compound & system & theory & result \\
\hline
gaseous HfF4(AsH3) & name: (arsine)tetrafluorohafnium & ωB97X-D3(BJ) & shortest Hf–F bond length (central atom to ligand) 1.912 Å; max. central atom-ligand distance d(Hf-F) 1.922 Å; d(Hf–As) 2.939 Å; min ∠As-Hf-F 78 degrees; widest As–Hf–F angle 180 degrees; smallest F–Hf–F bond angle 101 degrees \\
gaseous HfF4(SMe2)⁺ & doublet, in loosely held pieces, cation of: (dimethyl sulfide)tetrafluorohafnium & ωB97X-D3(BJ) & Hf-F distance (min.) 1.890 Å; d(Hf–S) 4.639 Å \\